Computed values

r2SCAN+rVV10 predicts that RP-structured Ba₄Hf₃O₁₀ ((001) film, ε_biax = -2%, Cmce) (remark: not checked against measurements) has an average length of the bonds to barium of 2.872 Å, a minimum Ba bond distance d_min of 2.671 Å, a Ba effective coordination number of 10.2, a greatest distance of any Ba atom from its ideal site of 0.07 Å, an average length of the bonds to hafnium of 2.063 Å and a minimum Hf bond distance d_min of 2.042 Å.